Computed values

Formula & Symmetry & Theory & Enthalpy of formation [eV per atom] \\
\hline
ZrNBr & Pmmn & r2SCAN+rVV10 & -1.90 \\
La$_{3}$GaSe$_{6}$ & Cmc2$_{1}$ & DFT (r2SCAN) & -1.94 \\
RuSi15N32 & R-3 & DFT (r2SCAN) & -0.52 \\
Y$_{3}$Te$_{2}$ & P$\bar{3}$m1 & r2SCAN+rVV10 & -1.17 \\
chalcopyrite CuAlS$_{2}$ & - & r2SCAN+rVV10 & -0.97 \\
TbY$_{2}$Pd & Pnma & DFT (r2SCAN) & -0.49 \\
Ca8Nb7O19(AsO7)(O2)3 & P1 & DFT (r2SCAN) & -2.75 \\
NiSnO$_{3}$ & R$\bar{3}$ & hybrid DFT (HSE06) & -1.56 \\